With BEEF-vdW, we obtain for NiCo₅Ir in I4mm, tetragonal a magnetic moment per atom of 1.2 μ_B/atom.
Calculations on a neutral tungsten vacancy (site 1 of 3) in W₃VSe₈ in Pmm2, orthorhombic (24-atom supercell, referenced to the pure elements) with HSE06+D3(BJ) (remark: doubtful: it includes the strain energy of another functional's geometry) yield an E_f of 4.2 eV.